* aqueous In-O scission with H2O2 as the etching species (no O-O cleavage, InCl2(H2O)-OIn(OH)2(H2O) cluster for In2O3), 3 further explicit waters, etchant at 1 mol/L, a path on which the metal first binds the new group: r2SCAN-D4/SMD//B3LYP-D4 (remark: this method missed its lab check; in ωB97M-V/SMD it lies below a neighboring minimum, so is no barrier from that side; includes the metal's uptake of water; the metal may hold too few waters; forms with a further bridge, which can be much lower, were left out) ΔG of TS2 vs. separated reactants (H transfer, 25 °C) -70.1 kJ mol⁻¹
* gas-phase formation of AlClF2 and CH4 from Al(CH3)ClF and HF by protonolysis: transition-state theory with Eckart tunneling on CCSD(T)//ωB97X-D3(BJ) (remark: the same calculation in ωB97M-V missed its lab check on rates; overstated, as the saddle lies below the reactants) common logarithm of the high-pressure limiting rate coefficient in cm³ molecule⁻¹ s⁻¹ at 100 °C -11.7, common logarithm of the high-pressure limiting rate coefficient in cm³ molecule⁻¹ s⁻¹ at 200 °C -12.0, common logarithm of the high-pressure limiting rate coefficient in cm³ molecule⁻¹ s⁻¹ at 300 °C -12.2, common logarithm of the high-pressure limiting rate coefficient in cm³ molecule⁻¹ s⁻¹ at 400 °C -12.3
* Ti(0001) bearing 3.4 terrace I per nm², etch step *TiI2 + *I → TiI3(g) (the Ti is an adatom, and takes I from the terrace), 1.19 nm² cell: rev-vdW-DF2//r2SCAN+rVV10 (remark: not checked against measurements; its electronic state is in doubt; r2SCAN+rVV10's magnetism here may be an artefact; the open-shell product is less sure; the saddle may be that of another motion) overall activation barrier including product desorption (maximum energy increase from any state to a subsequent one) 5.91 eV
* amorphous multicomponent oxide with In, Ga and Zn cations in a mole ratio of 2:3:1, In atom (bonded to 5 O at 2.04 to 2.38 Å), defect-free, quenched sample 5: DFT-r2SCAN (remark: such values missed their lab check, which had only other elements; a learned potential made the glass; the sign means little, as η is near 1) QCC C_Q for In-115 -241 MHz, η (EFG) 0.90
* OH-terminated monoclinic ZrO2(-111) (4.5 bridging OH nm⁻²), band of the Zr-O stretch of O bonded to Mo and Zr (mixed with the antisymmetric Zr-O stretch of O bonded to Mo and three Zr; Mo-O stretch of O bonded to Mo and three Zr; one mode per cell) at the reacting site after the step O-H* + MoO2Cl2 → O-MoO2Cl* + HCl, 1.3 nm² cell: rev-vdW-DF2 (remark: such values missed their lab check in r2SCAN+rVV10; the product may have lower forms; less sure, as it couples to atoms that were held) wave number (harmonic) 480 cm⁻¹
* RuTi [#221], Ir diffusion via vacancies, on Ru's site, paired with a vacancy of Ru, rich limits set by the pure elements or spontaneous vacancies, ignoring other compounds: DFT-r2SCAN (remark: this method missed its lab check; an upper bound; diffusion in real samples may be far faster) diffusion activation energy at the equilibrium vacancy concentration under Ru-rich conditions 7.64 eV, diffusion activation energy at the equilibrium vacancy concentration under Ti-rich conditions 5.95 eV
* bare hexagonal La2O3(0001) surface, surface O atom (bonded to 3 La, and to Si of the adsorbate; 0.5 Å above the adsorbate-free surface's top heavy atom) beside reacted SiH2Cl2 (split into ClH2Si (on La and O) and Cl (on La)), coverage 0.83 per nm²: r2SCAN ΔSCF on r2SCAN+rVV10 geometries (remark: its lab check passed, but had no case like this; the substrate's O line converged slowly; other products may be lower) O 1s CLS in the initial-state approximation, relative to the substrate peak 1.43 eV
* amorphous oxide of Ga and Zn in the atomic ratio 1:1, Ga atom (neighbours O at 1.79, 1.84, 1.87 and 1.89 Å; nearest metal Zn at 2.80 Å; 6.04 Å from the defect) at an O vacancy holding one H (charge 0; as H on metal; the missing O was bonded to 1 Ga and 3 Zn; nearest metals Zn at 1.7 Å, Zn at 2.0 Å, Ga at 2.2 Å, Zn at 2.7 Å and Zn at 3.0 Å): HSE06 on r2SCAN geometries (remark: not checked against measurements; a learned potential made the glass; it may ionize in a larger cell; this method's Ga and In couplings were 30 to 70% too small in two measured radicals; the isotropic part lacks core polarization; this form is never the stable one in HSE06) ⁶⁹Ga isotropic hyperfine coupling constant 76.4 MHz, smallest-magnitude ⁶⁹Ga A-tensor principal value 74.5 MHz, principal ⁶⁹Ga hyperfine coupling constant of intermediate magnitude 74.8 MHz, largest-magnitude principal value of the ⁶⁹Ga hyperfine tensor 80.0 MHz